Simulation summary

In3As2Sb (P1), neutral As-on-Sb antisite (site 2 of 2), 24-atom cell, from the pure elements by PBEsol -> E_form -0.30 eV